Formula, Space group, System, Method, Remark, Result
4H-SiC, No. 186, "Ni dopant on a Si site (NiSi), most stable configuration of each charge state", r²SCAN, not checked against measurements, "lowest diagonal component of the elastic dipole tensor in its principal axes, for charge state -1 and a Fermi level at the valence band edge (positive if it swells the crystal) 2.4 eV; P2 (principal elastic dipole components ordered P1 ≤ P2 ≤ P3, positive = expansive), q = -1, EF = E_VBM 2.4 eV; maximum principal elastic dipole, charge -1, EF − E_VBM = 0 (positive for expansion) 7.0 eV"
m-HfO2(001) on a-SiO2, -, O atom (bonded to 2 Si at 1.64 to 1.65 Å and 1 Hf at 2.48 Å; 1.7 Å from the defect's centre; 0.7 Å into the amorphous SiO2 from the interface) at an O vacancy (charge +2; 0.2 Å into the monoclinic HfO2 from the interface) in a stack, HSE, one small model of the interface; includes a wider rearrangement of the stack; atoms move off their sites; the defect has rebonded away from its first site; not converged with the cell's size, ground-state IAO charge of O -0.91 e
"bare, unpassivated (110) RuAl", -, "C atom (in C2H5S; bonded to 2 H, C and S) of reacted EtSH (split into C2H5S (on Ru) and H (on Ru)), surface coverage 1.00 nm⁻²", r2SCAN+rVV10, other products may be lower, shortest C–H bond length 1.09 Å; distance from C to its farthest bonded H neighbor 1.10 Å; bond distance R(C–C) 1.51 Å; d(C–S) 1.85 Å; height z (z = 0 at the top heavy atom of the adsorbate-free surface) 3.1 Å
Si2H6 on Mo(110) with 2.9 preadsorbed (CH3)3CN per nm², -, cell cross-section 1.75 nm^2, RPBE//rev-vdW-DF2, the same calculation in rev-vdW-DF2 missed its lab check on clean surfaces; it may split as it lands, "adsorption energy, with more negative values meaning stronger binding 0.24 eV"
a-InGaO (In:Ga = 1:5), -, "O vacancy (charge +1; the missing O was bonded to 3 Ga; nearest metals Ga at 1.8 Å, Ga at 2.2 Å, Ga at 2.4 Å, Ga at 3.4 Å and Ga at 3.5 Å)", HSE, not checked against measurements; a learned potential made the glass, energy relative to the average of the two neighboring charge states (positive if this form is never stable) 1.55 eV
amorphous HfO2 with 6.7 OH/nm², -, "tetrakis(dimethylamido)titanium adsorbed, simulation cell cross-section 1.19 nm²", r2SCAN+rVV10, not checked against measurements; includes a rearrangement of the surface; one patch of a glass that a learned potential made, "energy of molecular adsorption, with negative values meaning bound -1.72 eV"
Ta, Im-3m, "interstitial O, most stable site, O next to 6 Ta, O taken from H2O with release of H2", r2SCAN+rVV10 on rescaled r2SCAN geometries, the same calculation in r2SCAN missed its lab check on heats of solution, E_sol (no ZPE) -1.80 eV; dissolution energy with r2SCAN zero-point correction -2.02 eV
hexagonal La2O3, No. 164, "Al dopant on a La site (AlLa), spin-1/2 center with charge -1, near-Cs symmetry", PBEsol on HSE06 geometries, the cell is far too small for this state, net spin magnetization summed over all Al sites 0.00 electrons; net spin magnetization summed over all La sites 0.57 electrons; net spin magnetization summed over all O sites 0.42 electrons
low-cristobalite SiO2 (101) facet terminated by single silanols at 4.9/nm², -, "Hf atom (in C9H23HfN3; bonded to 3 N, and to 2 O of the surface) of the adsorbed product of the step O-Hf(NEtMe)3* + H → O-Hf(NEtMe)2(NMeCHMe)* + H2 (earlier: Hf(NEtMe)4 binds at O-H and loses NEtMe as HNEtMe), surface coverage 0.61 nm⁻²", HSE06 ΔSCF on r2SCAN+rVV10 geometries, "its lab check passed, but had no case like this; its calibration, in a metal, may not carry over; the product may have lower forms; less sure for a transition metal in a compound", "Hf 4f7/2 BE (vs. E_vac of the adsorbate-free surface, one-point calibration to experiment) 20.58 eV"
CoSi2, No. 225, "self-supporting film (orientation (110), thickness 0.75 nm), thickness: 4 atomic layers, top-side adsorbate: ordered Cl at 5 atoms/nm², temperature: 300 K, transport direction: [001]", r²SCAN, not checked against measurements, "ballistic Landauer conductance per width 3.65 G₀/nm; Sharvin conductance per unit area 0.377 ×10¹⁵ S/m²; ballistic conductance per unit area relative to bulk 0.475; relative conductivity σ/σ_bulk (constant-τ approximation, same τ for both) 0.143; ballistic conductance normalised by that of the bare film for the same transport direction 0.571"
the fourth transition state in the aqueous cleavage of the Si-N bond of SiF3-NHSiH3 (a cluster model of silicon nitride) by water (helped by NH3), -, "3 further explicit waters, etchant at 1 mol/L, associative path; at this point: H transfer", B3LYP-D4/C-PCM, -, d(Si–N) for the bond to the leaving group 1.987 Å; abs(ν_imag) 735 1/cm
CO2 adsorbed on bare amorphous InGaZnO4, -, "coverage 0.86 per nm², intact", HSE06-D3//r2SCAN+rVV10, "not checked against measurements; one small patch, and a learned potential made the glass; a bond of the surface opens", Ead (negative values indicate attraction to the surface) -1.34 eV